Simulation summary

Within r2SCAN+rVV10, the band of the O-H stretch of OH bonded to Si (9 modes per cell) on OH–Si(111) with one OH on every atop site (computational cell 1.2 nm² in area) (remark: an idealized termination) is found to have an intensity-weighted average harmonic wavenumber of 3769 cm^-1, a ν$_{anh}$ (Morse estimate) of 3580 cm^-1 and a harmonic band position after H → D exchange of 2744 cm^-1.
The band of the bend of OH bonded to Si (mixed with the Si-O stretch of OH bonded to Si; motion of the slab's own bonds; the lower in wavenumber of 2 such; one mode per cell) at the reacting site before the step O-H* + SiCl4 → O-SiCl3* + HCl on amorphous SiO2 with 4.1 OH per nm² (1.5 nm² cell) was studied in rev-vdW-DF2 (remark: such values missed their lab check in r2SCAN+rVV10; one small patch, and a learned potential made the glass; less sure, as it couples to atoms that were held), where its harmonic vibrational wavenumber ν̃ equals 817 cm^-1.